Computed values

* InGaSe2 (P63mc), sheet, 1 layer: LDA (remark: doubtful) electron affinity χ 4.62 eV